Relaxed structures from a DFT study of an As dangling bond (backed by one As, one Ga and one In) near the interface of Al2O3 on As-terminated In0.5Ga0.5As(001)

They can include metastable forms and reference structures, such as a clean host or a free molecule. Learned potentials proposed many of the starting structures, and made any amorphous part.

A reaction's end (Al58As56Ga24H4In24O81), relaxed in HSE06:
247
Lattice="11.849 0 0 0 11.7451 0 -0.5169 -0.4714 31.2563" pbc="T T T"
As 0.951 0.751 0.222
As 7.939 2.071 0.224
As 4.159 4.708 0.197
As 8.13 7.749 0.262
As 10.671 4.834 0.383
H 5.264 5.737 0.38
As 0.676 6.506 0.479
As 3.488 9.355 0.625
As 9.61 9.697 0.643
In -0.027 2.766 1.57
In 5.807 8.73 1.566
Ga 2.675 11.478 1.601
In 5.732 2.942 1.696
Ga 8.536 0.007 1.754
Ga 2.64 5.724 1.892
Ga 9.025 5.937 1.852
In 11.707 8.613 1.883
As 4.13 1.306 3.026
As 10.107 1.391 3.112
As 7.406 4.417 3.113
As 4.207 7.196 3.18
As 7.27 10.177 3.218
As 1.432 4.129 3.299
As 1.413 10.137 3.298
As 10.162 7.282 3.511
Ga 8.715 2.837 4.594
Ga 2.866 2.733 4.69
In 5.74 5.728 4.7
Ga 2.829 8.646 4.687
In 11.614 11.623 4.678
In 5.683 11.671 4.663
In 11.746 5.656 4.796
Ga 8.679 8.752 4.782
As 1.44 1.3 6.143
As 7.346 1.37 6.101
As 4.201 4.211 6.177
As 10.055 4.235 6.176
As 1.479 7.193 6.191
As 7.309 7.231 6.179
As 4.155 10.156 6.16
As 10.072 10.184 6.218
Ga 8.699 -0.082 7.63
In 11.703 2.784 7.626
Ga 2.827 5.707 7.633
Ga 8.704 5.758 7.63
In 5.793 2.782 7.676
In 5.747 8.708 7.671
In 11.697 8.667 7.65
Ga 2.788 11.594 7.651
As 4.177 1.309 9.129
As 10.097 1.337 9.099
As 1.435 4.271 9.099
As 7.357 4.299 9.129
As 4.172 7.181 9.103
As 10.078 7.208 9.117
As 1.437 10.136 9.136
As 7.358 10.188 9.116
In -0.163 -0.123 10.593
In 5.781 -0.13 10.643
Ga 2.809 2.807 10.572
Ga 8.756 2.827 10.559
In 5.747 5.75 10.624
In 11.662 5.713 10.585
Ga 2.802 8.622 10.583
Ga 8.726 8.719 10.595
As 1.415 1.386 12.044
As 1.394 7.178 12.047
As 4.218 10.052 12.041
As 7.397 1.407 12.056
As 10.117 4.215 12.09
As 4.16 4.255 12.091
As 7.346 7.241 12.061
As 10.116 10.17 12.084
Ga 2.812 -0.172 13.365
Ga 8.797 -0.012 13.529
Ga 2.714 5.686 13.535
Ga 8.72 5.735 13.461
In 5.825 2.849 13.583
In -0.152 8.666 13.563
In -0.128 2.805 13.658
In 5.788 8.648 13.66
As 4.17 1.255 14.822
As 1.465 10.223 14.897
As 4.029 7.147 15.001
As 10.055 7.142 14.953
As 7.47 10.262 14.954
As 7.347 4.432 15.075
As 10.181 1.331 15.191
As 1.407 4.292 15.192
In 5.66 -0.195 16.386
Ga 2.797 2.555 16.416
Ga 2.732 8.75 16.432
Ga 8.9 8.798 16.393
Ga 8.765 2.969 16.472
In 5.552 5.731 16.597
In -0.136 5.971 16.624
In -0.058 11.462 16.679
As 6.61 7.996 17.513
H 8.455 0.358 17.728
As 7.351 1.4 17.727
As 2.153 0.613 17.806
As 4.6 3.501 17.784
As 4.719 9.628 17.912
As 0.966 7.912 18.013
As 10.769 9.411 18.059
As 10.02 4.553 18.214
Al 2.988 3.927 19.412
O 9.559 -0.239 19.749
O 1.377 4.612 19.742
Al -0.206 3.706 19.84
O 6.869 5.872 19.803
Al 6.922 7.828 19.884
O -0.016 1.925 19.988
Al 8.626 5.687 19.951
Al 1.576 1.033 20.1
Al 7.455 1.749 20.135
O 6.927 9.584 20.215
O 4.431 0.364 20.327
H 2.369 8.042 20.333
O 8.74 7.463 20.397
Al 10.374 1.036 20.499
O 9.122 2.33 20.517
O 3.779 5.2 20.524
Al 8.275 10.682 20.507
Al 5.549 10.799 20.459
Al 4.503 1.98 20.732
O 2.732 2.521 20.707
O 6.101 2.805 20.692
O 7.044 0.172 20.846
Al 5.466 5.717 20.839
Al 2.071 5.799 20.971
O 5.454 7.484 21.075
O 2.639 7.629 21.192
O 1.151 -0.15 21.306
O 11.136 3.865 21.577
O 8.728 4.951 21.592
O 0.422 6.382 21.619
Al 9.751 8.269 21.647
O 11.45 8.876 21.898
O 9.077 9.899 21.882
Al 9.319 3.319 22.002
Al 4.237 8.352 22.003
O 4.714 10.054 21.965
O 10.499 0.721 22.276
Al 6.184 3.321 22.445
O 6.225 5.121 22.384
Al 0.606 10.39 22.377
O 4.431 2.656 22.488
O 2.02 4.787 22.47
Al 0.894 7.824 22.524
O 7.788 2.539 22.641
Al 0.212 4.935 22.63
Al 2.719 3.191 22.653
Al 7.907 5.891 22.897
O 9.246 7.168 22.974
O 1.846 9.307 23.028
Al 9.714 10.852 23.224
Al 11.41 1.85 23.306
O 1.214 2.497 23.264
Al 4.785 10.994 23.532
O 10.083 2.98 23.654
O 4.067 7.684 23.652
O 5.883 0.74 23.757
O 11.391 10.731 23.833
O 8.447 0.02 24.013
Al 7.458 1.486 24.019
O 3.523 0.519 24.078
O 1.223 7.203 24.137
O 7.066 7.043 24.217
O 6.122 3.145 24.303
O 11.433 5.132 24.295
O 6.094 9.985 24.327
Al 4.626 1.948 24.409
O 8.309 4.855 24.365
O 9.019 9.431 24.511
O 3.217 3.308 24.579
Al 8.786 7.708 24.615
Al 2.555 8.53 24.561
Al 5.367 7.165 24.752
O 3.727 9.958 24.793
Al 9.941 4.27 24.873
Al 7.67 10.435 24.924
O 0.007 1.42 24.976
Al 6.678 4.628 25.085
Al 1.541 2.438 25.156
O 5.111 5.465 25.232
Al -0.123 -0.254 25.394
Al 0.842 5.912 25.38
Al 3.004 -0.286 25.63
O 7.881 1.666 25.809
Al 3.614 4.602 25.793
O 2.534 5.923 25.947
O 9.577 6.975 25.939
O 1.351 10.757 25.931
Al 5.279 9.835 25.95
O 2.449 1.332 26.231
O 4.923 1.989 26.238
O 1.006 3.795 26.165
O 5.28 8.076 26.275
O 2.214 8.448 26.309
O 9.859 3.445 26.43
O 10.333 0.07 26.472
Al 9.498 1.669 26.611
O 7.064 10.233 26.557
Al 6.536 2.342 26.749
O 6.811 4.103 26.735
O 4.39 11.114 26.827
O 0.315 6.661 26.914
Al 10.612 7.53 27.213
O 11.146 9.239 27.243
Al 1.134 9.567 27.338
O 3.486 3.852 27.437
Al 3.485 2.034 27.508
Al 2.158 6.996 27.465
Al 1.126 3.683 27.936
Al 5.203 7.619 28.025
Al 10.612 10.813 27.965
Al 7.662 10.024 28.223
Al 9.692 3.715 28.297
Al 6.756 4.85 28.334
O 3.834 6.534 28.255
O 9.362 1.946 28.371
O 6.882 2.028 28.411
O 6.585 6.584 28.401
O 8.372 8.478 28.369
O 0.447 11.118 28.366
O 1.825 2.127 28.557
O 11.363 4.115 28.625
O 1.778 8.45 28.646
Al 4.735 11.22 28.598
O 8.462 4.919 28.742
O 1.697 5.283 28.699
O 4.7 9.168 28.736
O 9.025 11.123 28.666
O 10.337 6.765 28.81
O 4.437 1.338 28.869
Al 3.615 4.893 28.969
O 6.526 11.183 28.97
Al 8.437 6.875 29.084
O 2.964 11.037 29.142
Al 7.976 0.807 29.189
O 5.416 4.098 29.188
Al 1.539 0.46 29.327
Al -0.086 5.736 29.323
Al 3.066 9.28 29.568
Al 5.651 2.354 29.684
H 9.507 9.445 30.469

A reaction's end (Al58As56Ga24H4In24O81), relaxed in r2SCAN:
247
Lattice="11.849 0 0 0 11.7451 0 -0.5169 -0.4714 31.2563" pbc="T T T"
As 0.939 0.731 0.223
As 7.948 2.076 0.242
As 4.135 4.692 0.19
As 8.123 7.731 0.253
As 10.645 4.808 0.394
H 5.244 5.712 0.399
As 0.666 6.479 0.5
As 3.474 9.339 0.626
As 9.608 9.69 0.643
In 11.802 2.737 1.574
In 5.793 8.705 1.564
Ga 2.65 11.448 1.608
In 5.721 2.919 1.692
Ga 8.527 -0.009 1.752
Ga 2.626 5.688 1.904
Ga 9.006 5.916 1.855
In 11.691 8.587 1.897
As 4.109 1.277 3.019
As 10.088 1.362 3.121
As 7.389 4.396 3.117
As 4.188 7.164 3.184
As 7.262 10.151 3.216
As 1.423 4.09 3.305
As 1.399 10.108 3.311
As 10.135 7.254 3.518
Ga 8.691 2.804 4.588
Ga 2.851 2.693 4.687
In 5.716 5.691 4.704
Ga 2.811 8.608 4.685
In 5.661 11.637 4.652
In 11.589 11.588 4.684
In 11.723 5.616 4.787
Ga 8.655 8.719 4.78
As 1.429 1.258 6.14
As 7.329 1.33 6.092
As 4.176 4.166 6.177
As 10.03 4.195 6.168
As 1.462 7.149 6.181
As 7.292 7.194 6.177
As 4.135 10.115 6.151
As 10.045 10.142 6.219
In 11.68 2.739 7.611
Ga 2.799 5.658 7.62
Ga 8.681 5.713 7.617
In 11.674 8.615 7.639
Ga 2.767 11.542 7.638
Ga 8.672 11.619 7.618
In 5.769 2.731 7.667
In 5.721 8.665 7.663
As 4.152 1.25 9.116
As 10.068 1.289 9.08
As 1.417 4.216 9.087
As 7.34 4.249 9.112
As 4.137 7.134 9.083
As 10.052 7.154 9.104
As 1.422 10.08 9.118
As 7.337 10.143 9.105
Ga 8.729 2.771 10.536
Ga 2.781 2.739 10.55
In 5.711 5.693 10.591
In 11.637 5.652 10.568
Ga 2.776 8.566 10.568
Ga 8.698 8.664 10.571
In 5.753 11.559 10.637
In 11.66 11.565 10.562
As 1.396 1.309 12.021
As 7.379 1.352 12.039
As 1.376 7.114 12.028
As 7.309 7.185 12.022
As 4.183 9.993 12.03
As 10.09 4.144 12.067
As 4.133 4.184 12.055
As 10.083 10.119 12.051
Ga 8.67 5.662 13.4
Ga 2.778 11.503 13.365
Ga 8.774 -0.072 13.506
Ga 2.697 5.605 13.496
In -0.181 8.615 13.519
In -0.162 2.709 13.629
In 5.792 2.785 13.559
In 5.765 8.59 13.64
As 4.145 1.19 14.806
As 9.964 7.111 14.86
As 1.438 10.135 14.891
As 7.45 10.214 14.93
As 7.334 4.361 15.041
As 4.015 7.053 14.956
As 1.395 4.19 15.136
As 10.158 1.244 15.189
Ga 2.77 2.464 16.41
Ga 8.717 2.877 16.442
In -0.205 5.897 16.421
Ga 2.732 8.644 16.39
Ga 8.842 8.727 16.379
In 5.622 11.469 16.378
In 5.572 5.69 16.567
In -0.091 11.344 16.694
As 6.588 7.954 17.515
As 7.31 1.345 17.749
H 8.409 0.299 17.751
As 2.113 0.543 17.799
As 4.57 3.478 17.753
As 0.935 7.715 17.923
As 4.645 9.557 17.882
As 10.738 9.257 18.056
As 9.95 4.58 18.155
H 1.108 5.524 18.935
Al 3.04 4.007 19.39
O 1.338 4.776 19.585
O 9.607 -0.244 19.73
Al 11.484 3.706 19.801
O 6.865 5.903 19.805
O -0.032 1.972 19.939
Al 8.618 5.723 19.946
Al 6.921 7.873 19.896
Al 1.565 1.091 20.063
Al 7.472 1.774 20.156
O 6.932 9.643 20.172
O 4.492 0.417 20.306
O 8.751 7.496 20.402
Al 10.396 1.037 20.503
O 9.152 2.353 20.513
O 3.789 5.258 20.499
Al 8.316 10.693 20.506
O 2.702 2.606 20.6
Al 5.599 10.863 20.558
Al 4.499 2.049 20.675
O 6.123 2.844 20.68
O 7.113 0.203 20.916
Al 5.477 5.784 20.861
Al 2.19 5.984 21.079
O 5.478 7.544 21.096
O 1.131 -0.044 21.305
O 11.138 3.932 21.54
O 2.671 7.628 21.452
O 8.73 4.979 21.584
O 0.437 6.456 21.572
Al 9.842 8.282 21.631
O -0.316 8.949 21.858
O 9.109 9.897 21.877
Al 9.325 3.35 22.01
Al 4.199 8.379 22.021
O 4.747 10.095 21.996
O 10.495 0.757 22.278
O 4.406 2.707 22.436
Al 6.178 3.355 22.438
O 1.994 4.79 22.415
O 6.229 5.16 22.389
Al 1.082 7.934 22.398
Al 0.639 10.467 22.382
O 7.797 2.577 22.64
Al 0.194 5.038 22.581
Al 2.712 3.227 22.708
Al 7.926 5.934 22.897
O 9.303 7.189 22.968
O 1.908 9.47 23.068
Al 9.725 10.856 23.227
Al 11.416 1.859 23.331
O 1.23 2.478 23.283
O 10.12 3.036 23.647
Al 4.801 11.027 23.56
O 5.889 0.789 23.733
O 4.126 7.769 23.719
O 11.399 10.77 23.833
O 8.47 0.048 24.01
Al 7.474 1.506 24.007
O 3.532 0.561 24.099
O 1.258 7.323 24.074
O 7.103 7.093 24.21
O 6.104 3.19 24.287
O -0.388 5.204 24.276
Al 4.637 1.981 24.424
O 8.32 4.881 24.36
O 6.137 10.047 24.359
O 9.06 9.463 24.522
O 3.227 3.341 24.583
Al 8.826 7.738 24.606
Al 2.593 8.611 24.559
Al 5.412 7.218 24.782
O 3.775 10.015 24.837
Al 9.972 4.33 24.879
O -0.016 1.431 25.006
Al 7.717 10.471 24.958
Al 6.688 4.651 25.091
Al 1.531 2.433 25.19
O 5.131 5.513 25.258
Al 0.836 6.099 25.302
Al -0.125 -0.253 25.407
Al 3.024 -0.255 25.658
O 7.895 1.696 25.799
Al 3.617 4.645 25.794
O 2.497 5.933 25.922
O 9.589 6.982 25.94
O 1.366 10.776 25.936
Al 5.319 9.885 25.98
O 4.943 2.01 26.248
O 0.986 3.735 26.214
O 2.464 1.347 26.264
O 5.339 8.126 26.308
O 2.251 8.471 26.314
O 9.869 3.482 26.427
O 10.32 0.068 26.48
Al 9.525 1.694 26.593
O 7.113 10.282 26.592
O 6.829 4.116 26.74
Al 6.557 2.354 26.766
O 0.314 6.733 26.879
O 4.418 11.15 26.869
Al 10.606 7.565 27.227
O 11.154 9.271 27.251
Al 1.149 9.583 27.337
O 3.51 3.883 27.437
Al 3.502 2.063 27.529
Al 2.156 7.007 27.463
Al 1.114 3.688 27.958
Al 5.216 7.646 28.04
Al 10.628 10.841 27.987
O 3.845 6.551 28.238
Al 9.701 3.733 28.29
Al 6.766 4.873 28.334
Al 7.695 10.039 28.256
O 6.899 2.045 28.43
O 9.378 1.961 28.36
O 6.6 6.608 28.409
O 8.416 8.486 28.363
O 0.469 11.152 28.367
O 1.851 2.155 28.601
Al 4.753 11.242 28.638
O 11.363 4.127 28.665
O 8.475 4.939 28.744
O 1.691 5.322 28.686
O 1.778 8.466 28.652
O 9.053 11.137 28.716
O 10.36 6.778 28.823
O 4.708 9.185 28.771
O 4.456 1.364 28.892
Al 3.627 4.916 28.967
O 6.548 11.194 29.005
Al 8.454 6.881 29.089
Al 8 0.827 29.207
O 5.43 4.125 29.2
O 2.979 11.058 29.178
Al 1.555 0.481 29.346
Al -0.075 5.748 29.35
Al 3.066 9.294 29.581
Al 5.667 2.382 29.705
H 9.525 9.422 30.473

A reaction's end (Al58As56Ga24H4In24O81), relaxed in r2SCAN:
247
Lattice="11.849 0 0 0 11.7451 0 -0.5169 -0.4714 31.2563" pbc="T T T"
As 0.954 0.749 0.22
As 7.932 2.064 0.226
As 4.14 4.693 0.197
As 8.13 7.741 0.248
As 10.67 4.835 0.386
H 5.251 5.716 0.382
As 0.688 6.509 0.484
As 3.497 9.367 0.619
As 9.615 9.702 0.634
In 11.819 2.761 1.571
In 5.809 8.721 1.567
Ga 2.671 11.473 1.605
In 5.735 2.939 1.703
Ga 8.536 0.004 1.753
Ga 2.639 5.711 1.905
Ga 9.025 5.939 1.851
In 11.707 8.613 1.89
As 4.124 1.301 3.029
As 10.102 1.386 3.115
As 7.411 4.42 3.118
As 4.203 7.189 3.187
As 7.275 10.171 3.222
As 1.435 4.117 3.309
As 1.417 10.135 3.307
As 10.156 7.279 3.516
Ga 8.714 2.833 4.594
Ga 2.869 2.725 4.696
In 5.74 5.722 4.708
Ga 2.83 8.641 4.691
In 11.612 11.621 4.685
In 5.682 11.665 4.664
In 11.744 5.65 4.8
Ga 8.679 8.748 4.786
As 1.447 1.293 6.149
As 7.351 1.364 6.102
As 4.198 4.202 6.183
As 10.05 4.227 6.179
As 1.484 7.186 6.193
As 7.313 7.227 6.184
As 4.153 10.148 6.163
As 10.068 10.178 6.224
Ga 8.699 -0.088 7.631
In 11.704 2.778 7.628
Ga 2.828 5.699 7.634
Ga 8.703 5.751 7.63
In 5.794 2.773 7.68
In 5.747 8.702 7.677
In 11.698 8.659 7.653
Ga 2.789 11.583 7.652
As 4.174 1.298 9.131
As 10.092 1.33 9.1
As 1.441 4.264 9.1
As 7.362 4.292 9.131
As 4.168 7.172 9.104
As 10.073 7.199 9.117
As 1.443 10.127 9.137
As 7.363 10.183 9.118
In -0.162 -0.131 10.591
In 5.78 -0.139 10.649
Ga 2.81 2.797 10.57
Ga 8.758 2.82 10.558
In 5.748 5.742 10.626
In 11.661 5.703 10.586
Ga 2.803 8.611 10.584
Ga 8.726 8.711 10.593
As 1.42 1.377 12.042
As 1.398 7.168 12.047
As 4.212 10.04 12.042
As 7.403 1.401 12.054
As 4.155 4.244 12.088
As 10.114 4.205 12.092
As 7.353 7.233 12.061
As 10.113 10.161 12.08
Ga 2.807 -0.184 13.365
Ga 8.799 -0.019 13.523
Ga 2.713 5.672 13.532
Ga 8.724 5.729 13.462
In 5.826 2.843 13.582
In -0.153 8.656 13.561
In -0.125 2.795 13.659
In 5.789 8.637 13.662
As 4.169 1.242 14.814
As 1.464 10.214 14.898
As 7.482 10.256 14.946
As 4.024 7.129 14.996
As 10.053 7.134 14.954
As 7.354 4.425 15.072
As 10.179 1.321 15.189
As 1.416 4.278 15.193
In 5.663 -0.21 16.38
Ga 2.803 2.534 16.413
Ga 2.736 8.738 16.424
Ga 8.898 8.789 16.397
Ga 8.762 2.957 16.466
In 5.557 5.721 16.599
In -0.13 5.958 16.624
In -0.067 11.447 16.688
As 6.617 7.988 17.508
H 8.445 0.352 17.731
As 7.346 1.397 17.727
As 2.141 0.611 17.808
As 4.59 3.494 17.788
As 4.704 9.622 17.911
As 0.985 7.896 18.019
As 10.766 9.392 18.078
As 10.008 4.554 18.207
Al 2.976 3.94 19.398
O 9.566 -0.244 19.74
O 1.364 4.623 19.728
Al -0.217 3.715 19.829
O 6.861 5.871 19.793
Al 8.618 5.686 19.941
Al 6.919 7.834 19.878
O -0.018 1.935 19.982
Al 1.577 1.05 20.097
Al 7.453 1.758 20.134
O 6.924 9.592 20.204
O 4.44 0.383 20.315
H 2.355 8.052 20.323
O 8.734 7.465 20.393
Al 10.376 1.038 20.489
O 9.123 2.332 20.511
O 3.768 5.211 20.513
Al 8.278 10.683 20.505
Al 5.553 10.814 20.464
Al 4.5 2.005 20.709
O 2.719 2.532 20.694
O 6.106 2.824 20.681
Al 5.457 5.724 20.832
O 7.053 0.18 20.856
Al 2.057 5.813 20.956
O 5.449 7.494 21.064
O 2.627 7.641 21.19
O 1.166 -0.134 21.306
O 11.127 3.876 21.567
O 8.719 4.956 21.585
O 0.404 6.401 21.603
Al 9.765 8.269 21.634
O 11.46 8.897 21.886
O 9.074 9.894 21.879
Al 9.315 3.326 21.997
Al 4.231 8.361 21.995
O 4.712 10.064 21.958
O 10.499 0.721 22.269
Al 6.18 3.334 22.438
O 6.216 5.136 22.38
Al 0.62 10.405 22.377
O 4.425 2.672 22.473
O 2.002 4.796 22.459
Al 0.9 7.837 22.515
O 7.785 2.548 22.634
Al 2.709 3.201 22.648
Al 0.192 4.958 22.617
Al 7.905 5.908 22.889
O 9.273 7.167 22.968
O 1.857 9.32 23.03
Al 9.721 10.855 23.215
Al 11.402 1.851 23.311
O 1.212 2.488 23.263
Al 4.785 11.001 23.525
O 4.069 7.686 23.644
O 5.879 0.748 23.743
O 10.077 2.985 23.652
O 11.399 10.74 23.83
O 8.452 0.026 24.001
Al 7.458 1.488 24.009
O 3.515 0.528 24.07
O 1.224 7.208 24.129
O 7.076 7.076 24.191
O 6.114 3.152 24.295
O 11.423 5.142 24.286
O 6.104 9.994 24.318
Al 4.622 1.957 24.399
O 8.3 4.865 24.359
O 9.04 9.438 24.515
O 3.215 3.319 24.575
Al 8.801 7.715 24.607
Al 2.561 8.534 24.56
Al 5.38 7.176 24.74
O 3.734 9.965 24.788
Al 9.934 4.283 24.871
Al 7.683 10.439 24.922
O -0.011 1.431 24.99
Al 6.681 4.619 25.091
Al 1.532 2.445 25.155
O 5.126 5.477 25.232
Al -0.129 -0.252 25.395
Al 0.844 5.905 25.371
Al 3.001 -0.28 25.625
O 7.878 1.664 25.803
Al 3.626 4.613 25.787
O 2.54 5.929 25.937
O 9.572 6.958 25.936
Al 5.285 9.846 25.944
O 1.351 10.76 25.927
O 2.442 1.339 26.229
O 4.922 1.987 26.233
O 0.994 3.81 26.158
O 5.287 8.085 26.267
O 2.226 8.454 26.312
O 9.855 3.451 26.425
O 10.316 0.055 26.465
Al 9.502 1.667 26.599
O 7.07 10.245 26.556
O 6.813 4.091 26.739
Al 6.535 2.329 26.757
O 4.391 11.122 26.825
O 0.316 6.663 26.9
Al 10.614 7.525 27.207
O 11.146 9.236 27.236
Al 1.136 9.57 27.336
O 3.49 3.857 27.432
Al 3.484 2.038 27.505
Al 2.156 6.995 27.463
Al 1.115 3.689 27.934
Al 5.205 7.623 28.016
Al 10.604 10.806 27.964
O 3.837 6.536 28.249
Al 7.661 10.024 28.224
Al 9.689 3.713 28.29
Al 6.754 4.849 28.334
O 9.363 1.941 28.364
O 6.878 2.027 28.421
O 6.587 6.585 28.389
O 8.377 8.475 28.354
O 0.44 11.125 28.359
O 1.817 2.134 28.555
O 11.357 4.117 28.63
O 1.767 8.446 28.649
Al 4.731 11.221 28.599
O 8.463 4.918 28.742
O 1.693 5.292 28.692
O 4.696 9.17 28.731
O 9.024 11.119 28.677
O 10.341 6.766 28.81
O 4.432 1.341 28.87
Al 3.616 4.896 28.969
O 6.522 11.182 28.972
Al 8.44 6.872 29.076
O 2.953 11.037 29.131
Al 7.978 0.807 29.195
O 5.412 4.102 29.191
Al 1.532 0.464 29.323
Al -0.087 5.736 29.336
Al 3.06 9.279 29.565
Al 5.643 2.356 29.695
H 9.526 9.438 30.461

A reaction's end (Al58As56Ga24H4In24O81), relaxed in r2SCAN:
247
Lattice="11.849 0 0 0 11.7451 0 -0.5169 -0.4714 31.2563" pbc="T T T"
As 0.921 0.717 0.226
As 7.971 2.075 0.211
As 4.149 4.713 0.197
As 8.126 7.765 0.246
As 10.648 4.838 0.418
H 5.259 5.735 0.388
As 0.676 6.504 0.526
As 3.457 9.336 0.636
As 9.615 9.72 0.632
In 11.806 2.749 1.573
In 5.784 8.728 1.575
Ga 2.642 11.454 1.618
In 5.734 2.929 1.69
Ga 8.535 0.008 1.762
Ga 2.637 5.711 1.917
Ga 9.007 5.948 1.867
In 11.692 8.619 1.905
As 4.105 1.298 3.015
As 10.089 1.388 3.127
As 7.391 4.418 3.116
As 4.191 7.187 3.201
As 7.259 10.177 3.218
As 1.424 4.11 3.305
As 1.397 10.132 3.33
As 10.132 7.292 3.526
Ga 8.692 2.833 4.598
Ga 2.85 2.718 4.693
In 5.719 5.71 4.714
Ga 2.81 8.634 4.704
In 11.588 11.619 4.699
In 5.657 11.664 4.658
In 11.722 5.644 4.789
Ga 8.65 8.751 4.792
As 1.425 1.295 6.149
As 7.322 1.364 6.097
As 4.17 4.195 6.183
As 10.027 4.231 6.175
As 1.453 7.179 6.19
As 7.285 7.226 6.183
As 4.13 10.15 6.163
As 10.037 10.178 6.228
Ga 8.665 -0.087 7.629
In 11.676 2.779 7.626
Ga 2.794 5.692 7.63
Ga 8.676 5.751 7.627
In 11.665 8.653 7.65
In 5.764 2.766 7.679
In 5.717 8.699 7.677
Ga 2.761 11.582 7.651
As 4.141 1.296 9.129
As 10.059 1.33 9.089
As 1.409 4.262 9.1
As 7.33 4.292 9.12
As 4.129 7.17 9.093
As 10.039 7.199 9.115
As 1.408 10.124 9.127
As 7.328 10.184 9.115
Ga 8.72 2.818 10.546
In 5.742 -0.143 10.647
In 11.649 -0.135 10.579
Ga 2.775 2.792 10.569
In 5.705 5.736 10.61
In 11.628 5.704 10.582
Ga 2.761 8.607 10.573
Ga 8.687 8.71 10.589
As 1.382 1.366 12.032
As 7.363 1.404 12.043
As 1.36 7.172 12.043
As 7.298 7.234 12.043
As 4.166 10.035 12.029
As 4.12 4.242 12.081
As 10.075 4.2 12.073
As 10.075 10.162 12.069
Ga 2.763 -0.198 13.361
Ga 8.668 5.72 13.426
Ga 8.755 -0.022 13.508
Ga 2.678 5.673 13.523
In -0.167 2.788 13.638
In 5.784 2.836 13.579
In -0.195 8.662 13.557
In 5.731 8.632 13.653
As 4.123 1.23 14.802
As 9.979 7.136 14.903
As 1.425 10.206 14.908
As 7.418 10.262 14.92
As 3.969 7.134 15
As 7.315 4.428 15.056
As 10.138 1.318 15.171
As 1.375 4.27 15.163
Ga 8.824 8.787 16.349
In 5.607 -0.222 16.381
Ga 2.764 2.536 16.394
Ga 8.72 2.95 16.442
In -0.184 5.971 16.54
Ga 2.666 8.718 16.462
In 5.517 5.726 16.583
In -0.118 11.446 16.681
As 6.579 7.985 17.511
H 8.409 0.345 17.708
As 7.31 1.391 17.714
As 4.575 3.483 17.737
As 2.093 0.624 17.812
As 4.669 9.616 17.926
As 0.849 7.864 18.012
As 10.671 9.384 18.012
As 10.01 4.563 18.18
Al 3.002 3.927 19.382
O 9.565 -0.218 19.705
Al -0.197 3.755 19.795
O 1.416 4.658 19.785
O 6.888 5.881 19.785
Al 8.638 5.69 19.93
Al 6.926 7.832 19.881
O -0.023 1.976 19.994
Al 1.572 1.089 20.107
Al 7.444 1.747 20.122
O 6.94 9.586 20.2
O 4.442 0.367 20.358
O 8.78 7.467 20.386
Al 10.361 1.065 20.458
O 9.102 2.342 20.51
O 3.872 5.161 20.469
Al 8.292 10.683 20.468
Al 5.55 10.787 20.488
O 2.75 2.544 20.702
O 6.105 2.805 20.713
Al 4.506 1.985 20.76
Al 5.51 5.727 20.845
O 7.064 0.17 20.854
H -0.16 6.419 20.859
Al 2.267 5.85 20.977
O 5.468 7.489 21.083
O 1.134 -0.03 21.372
O 2.634 7.534 21.394
O 11.064 3.989 21.481
O 8.696 4.957 21.571
O 0.409 6.306 21.634
Al 9.778 8.285 21.651
O -0.312 8.834 21.804
O 9.113 9.912 21.849
Al 9.333 3.347 21.989
Al 4.17 8.318 21.985
O 4.722 10.033 21.973
O 10.476 0.709 22.241
Al 0.628 10.404 22.342
O 6.233 5.128 22.402
Al 1.12 7.89 22.378
O 4.428 2.676 22.522
Al 6.202 3.329 22.463
O 2.173 4.92 22.505
O 7.818 2.563 22.67
Al 2.735 3.257 22.662
Al 0.36 4.628 22.687
Al 7.925 5.882 22.897
O 1.024 2.862 22.987
O 9.232 7.182 22.968
O 1.933 9.433 23.001
Al -0.379 1.822 23.206
Al 9.723 10.892 23.174
Al 4.796 10.984 23.529
O 10.173 2.969 23.643
O 5.894 0.751 23.747
O 4.091 7.726 23.696
O 11.373 10.66 23.784
O 8.472 0.026 24.015
Al 7.478 1.488 24.022
O 3.524 0.534 24.125
O 1.224 7.356 24.057
O 6.118 3.171 24.32
O 8.354 4.828 24.346
O -0.337 5.136 24.299
O 7.067 6.964 24.286
O 6.134 9.995 24.318
Al 4.644 1.944 24.419
Al 2.59 8.603 24.544
O 9.038 9.412 24.502
O 3.117 3.236 24.611
Al 8.794 7.694 24.628
O 0.371 1.249 24.688
Al 5.352 7.156 24.776
O 3.787 9.977 24.821
Al 10.001 4.281 24.868
Al 7.71 10.426 24.911
Al 6.689 4.683 25.075
O 5.056 5.452 25.242
Al -0.04 -0.319 25.304
Al 0.763 6.185 25.284
Al 1.618 2.336 25.35
Al 3.066 -0.315 25.685
O 7.899 1.677 25.807
Al 3.563 4.593 25.797
O 2.38 5.823 25.921
O 9.599 6.955 25.941
O 1.406 10.683 25.897
Al 5.343 9.829 25.952
O 4.935 2 26.253
O 0.891 3.509 26.346
O 5.32 8.077 26.295
O 2.277 8.393 26.3
O 10.485 0.2 26.404
O 2.503 1.228 26.399
O 9.867 3.472 26.437
O 7.126 10.213 26.55
Al 9.508 1.706 26.615
Al 6.553 2.374 26.739
O 6.83 4.139 26.728
O 0.274 6.771 26.885
O 4.465 11.081 26.869
O 11.157 9.299 27.205
Al 10.542 7.601 27.264
Al 1.164 9.526 27.316
O 3.495 3.842 27.446
Al 2.123 6.943 27.467
Al 3.537 2.026 27.6
Al 10.7 10.897 27.912
Al 5.197 7.613 28.032
Al 1.097 3.621 28.057
O 3.836 6.502 28.205
Al 7.76 9.992 28.193
Al 9.703 3.726 28.308
Al 6.766 4.877 28.331
O 8.522 8.441 28.284
O 0.53 11.133 28.348
O 6.917 2.02 28.392
O 9.392 1.95 28.377
O 6.603 6.614 28.42
O 1.787 8.435 28.643
O 9.093 11.141 28.584
Al 4.797 11.179 28.642
O 1.907 2.134 28.706
O 11.352 4.098 28.738
O 1.673 5.3 28.695
O 8.473 4.932 28.751
O 10.369 6.76 28.85
O 4.714 9.142 28.785
O 4.513 1.309 28.917
Al 3.63 4.883 28.971
O 6.608 11.128 28.976
Al 8.472 6.865 29.107
Al 8.01 0.791 29.173
O 5.441 4.095 29.185
O 3.019 11.028 29.194
Al 1.594 0.44 29.377
Al -0.083 5.734 29.388
Al 3.067 9.264 29.587
Al 5.718 2.357 29.7
H 9.534 9.47 30.462
